First-principles data

crystal	space group	case	theory	remark	result
intermetallic TiZn₁₆	Cmcm, #63	-	optB88-vdW//rev-vdW-DF2	not checked against measurements	heat of formation at 298 K from harmonic phonons -0.054 eV per atom
a-In–Ga–Zn–O with cation ratio In:Ga:Zn = 3:1:2	-	O atom (bonded to 2 In and 2 Zn at 2.01 to 2.23 Å), defect-free, melt-quenched sample 7	r²SCAN	such values missed their lab check; a learned potential made the glass	¹⁷O quadrupole coupling C_Q (eQV_zz/h) 1.58 MHz; EFG asymmetry parameter η 0.56
clean (110) surface of tungsten	-	C atom (in C2H4O; bonded to O and C, and to 3 W of the surface) of reacted acetic acid (split into C2H4O (on W) and O (on W)), adsorbed at an areal density of 0.88/nm²	PBEsol ΔSCF on r2SCAN+rVV10 geometries	its lab check passed, but had no case like this; other products may be lower	E_B(C 1s) (E_F = 0, calibrated to one experimental line) 285.00 eV
O vacancy in the vicinity of the a-InGaZnO₄/a-SiO₂ interface (model no. 2)	-	3.4 Å into the amorphous InGaZnO4 from interface 2, total charge +1, reaction: H in the O vacancy → the vacancy + H on a nearby anion	r2SCAN + transition-state theory with a kT/h prefactor	one path at one site in one model; an end point may not be fully relaxed; not checked against measurements	base-10 logarithm of the zero-point-corrected forward rate in s⁻¹ at 125 °C -2.7; base-10 logarithm of the zero-point-corrected forward rate in s⁻¹ at 400 °C 3.9; log10 k_r (s⁻¹, ZPE-corrected, T = 125 °C) 1.2; log10 k_r (s⁻¹, ZPE-corrected, T = 400 °C) 6.2
4H-carborundum	P6₃mc, #186	C interstitial complexed with a substitutional As impurity at the Si site, 4H polytype, charge -1, on the Si site with 4 C at 1.89 to 1.90 Å, atom: C with 1 C at 1.46 Å, 1 As at 1.74 Å and 2 Si at 1.94 to 1.96 Å, part of the defect	r²SCAN	-	ground-state Bader charge of C -1.46 e
organosilicate glass (SiCOH) with two methyl groups to three Si (modelled as Si27C18O45H54)	-	reaction Si-CH3 + H2O → Si-OH + CH4 of one molecule with one Si-CH3 bond, at the bond with the lowest transition state found	r2SCAN on r2SCAN+rVV10 geometries	barely checked against measurements; the glass is a bond-switching model; probably about 0.2 eV too low, to judge by coupled cluster on molecules	E_a (from the molecule's lowest state next to the bond) 1.99 eV
a-In–Ga–Zn–O with cation ratio In:Ga:Zn = 4:2:3	-	Zn atom (neighbours O at 1.88, 1.96, 1.97 and 2.02 Å; nearest metal Zn at 2.98 Å; 2.59 Å from the defect) at interstitial H (charge +1; as a hydroxyl; nearest metals Zn at 2.4 Å, In at 2.5 Å, Zn at 2.6 Å, In at 2.7 Å and Ga at 3.0 Å)	HSE06 on r2SCAN geometries	such values missed their lab check; a learned potential made the glass	⁶⁷Zn quadrupolar coupling constant C_Q -17.3 MHz; EFG asymmetry parameter η 0.43
gaseous CrCl2⁺	-	quartet, cation of: chromium dichloride	ωB97X-D3(BJ)	-	distance between the central Cr atom and a coordinating Cl atom 2.051 Å; Cl–Cr–Cl interatomic angle 123 °
Pt3Ge2	Cmcm	r2SCAN structure, axes a < c < b	HSE06 + Boltzmann transport with a constant mean free path	the same calculation in r2SCAN missed its lab check	apparent carrier concentration from the magnitude of the mean Hall coefficient at 295 K 8.94 ×10²² cm⁻³; 295 K Hall mobility per nm of MFP 0.539 cm²/(V s)
bare ruthenium(0001)	-	reaction C3H7ClSi* → C3H7* + ClSi* at a full inhibitor layer of trichloro(propyl)silane (bound by Si(nPr)Cl3 → SiC3H7Cl* + 2 Cl*; 1.3 per nm²), lateral cell area: 1.57 nm²	transition-state theory on r2SCAN+rVV10	this method missed its lab check on layers' densities and losses; a higher saddle may lie on the way; an unconfirmed saddle; the products may lie far above their lowest places; with estimated vibrations	log k_b (base 10, backward reaction, s⁻¹) at 250 °C 8.4
amorphous HfO₂ film surface with an areal OH density of 6.7/nm²	-	tetrakis(dimethylamido)hafnium adsorbed on a full inhibitor layer of aniline (bound by aniline + OH* → C6H6N* + H2O; 4.2 per nm²), lateral cell area: 1.19 nm²	transition-state theory on optB88-vdW//r2SCAN+rVV10	not checked against measurements; one patch of a glass that a learned potential made; with estimated vibrations	log10 of the first-order rate constant for molecular desorption in s⁻¹ at 150 °C 8.8; log10 of the first-order rate constant for molecular desorption in s⁻¹ at 250 °C 10.8; log10 of the first-order rate constant for molecular desorption in s⁻¹ at 350 °C 12.1
free pair of neutral fluorine and nickel atoms	-	lowest unrestricted SCF solution located	scalar-relativistic r2SCAN	-	total spin squared ⟨S²⟩ at an interatomic distance of 0.125 Å 0.75; total spin squared ⟨S²⟩ at an interatomic distance of 0.15 Å 0.75; total spin squared ⟨S²⟩ at an interatomic distance of 0.2 Å 0.75; total spin squared ⟨S²⟩ at an interatomic distance of 0.25 Å 0.75; total spin squared ⟨S²⟩ at an interatomic distance of 0.3 Å 0.76; total spin squared ⟨S²⟩ at an interatomic distance of 0.35 Å 0.78